Formula  Space group  Case  Theory  Remark  Surface energy [J/m²]
stannite Cu2HgGeS4  -  (100) facet, d_slab = 13.6 Å  PET-OMat-S (machine-learned potential)  -  0.49
ScNbRuRh  F-43m  (110) facet, d_slab = 11.2 Å  SevenNet-0 (machine-learned potential)  -  1.34
NbV4Mn5  P4/mmm  (101) facet, d_slab = 5.6 Å  DFT-HSE06  doubtful: it includes the strain energy of another functional's geometry  3.77
BiPO4  Cmcm  (100) surface, 7.0 Å film  DFT-HSE06  -  0.32
BaMnN3  Cmcm  (100) surface, 6.2 Å film  MACE-MPA-0 (machine-learned potential)  doubtful: the cells may differ in a second way, such as a distortion that only some of them made, so their differences needn't come from the stated change  0.78
Ga2Al2N3P  R3m  (11-20) facet, d_slab = 6.5 Å  DFT-r2SCAN  -  1.03
In2Al3P2As3  C2  (100) facet, d_slab = 18.2 Å  DFT-PBEsol  -  1.01
AgInSn  F-43m  (110) facet, d_slab = 9.3 Å  GAM  doubtful: it includes the strain energy of another functional's geometry  0.23